First-principles data

RbSnIO6 (P6322), at 300 K by DFT-r2SCAN => median mean free path of heat-carrying phonons 21 nm, median vg (heat carriers) 2.4 km s⁻¹, κ-weighted median phonon relaxation time 10 ps
HfZnPN (R-3m), holes by HSE06 with spin–orbit coupling => maximum power factor divided by relaxation time at room temperature 7.2 ×10¹⁰ W/(m K² s), maximum power factor divided by relaxation time at 600 K 20 ×10¹⁰ W/(m K² s), maximum power factor divided by relaxation time at 900 K 31 ×10¹⁰ W/(m K² s)
AgMg2AlS4 (I-42m) by DFT-r2SCAN => isochoric specific heat capacity (298 K) 0.560 J/(g K)
KV2SbO8 (Pnma) by DFT-r2SCAN => K root mean square displacement (1D RMSD) at 298 K 0.159 angstrom, V root mean square displacement (1D RMSD) at 298 K 0.084 angstrom, Sb root mean square displacement (1D RMSD) at 298 K 0.076 angstrom, O root mean square displacement (1D RMSD) at 298 K 0.121 angstrom